First-principles data

With vdW-DF3-opt2, we obtain for a sheet of Pb₂SeTe (remark: doubtful) a direction-averaged hole mass mh (harmonic mean) of 0.163 m_0.
With SCAN, we obtain for dimagnesium titanate in P-3m1, no. 164 a direction-averaged hole mass mh (harmonic mean) of 2.585 m_0.
With AM05, we obtain for BiCa₂NaO₅ in Immm, no. 71 (remark: doubtful) a direction-averaged hole mass mh (harmonic mean) of 2.050 m_0.
With SG4, we obtain for InAlAgLiS₄ in I-4, no. 82 a direction-averaged hole mass mh (harmonic mean) of 1.526 m_0.
With HLE16, we obtain for stannic sulfide in Fd-3m, no. 227 (strained +3.6% in shear between [001] and [110]) (remark: doubtful) a direction-averaged hole mass mh (harmonic mean) of 1.279 m_0.
With rev-vdW-DF2, we obtain for C₆H₂Br₂N₂O in P2₁2₁2₁, no. 19 (remark: doubtful) a direction-averaged hole mass mh (harmonic mean) of 6.030 m_0.
With rSCAN, we obtain for BrI in Cmcm (-3% biaxial strain in the (001) plane, other dimensions held) (remark: doubtful) a direction-averaged hole mass mh (harmonic mean) of 1.389 m_0.
With DFT (PBEsol), we obtain for Zn2SnHfO6 in R3 (remark: doubtful) a direction-averaged hole mass mh (harmonic mean) of 3.688 m_0.
With r2SCAN+D3(BJ), we obtain for V2S5 in Pmmn a direction-averaged hole mass mh (harmonic mean) of 1.089 m_0.
With MVS, we obtain for La₂STeH₂ in P-3m1, no. 164 (uniaxial strain ε = +2% along [1-100]) a direction-averaged hole mass mh (harmonic mean) of 0.762 m_0.
Calculations on Bi2GeO5 in Cmc21 (-2.4% uniaxial strain along [010]) with DFT (PBEsol) yield a direction-averaged hole mass mh (harmonic mean) of 1.456 m_0, an E_strain of 2.715 meV/atom and a uniaxial normal stress (compression negative) of -2.426 GPa.
With DFT (PBEsol), we obtain for K3Tl3H4F2 in C2 (on the lattice of Cs3K3H4F2) (remark: doubtful) a direction-averaged hole mass mh (harmonic mean) of 0.580 m_0.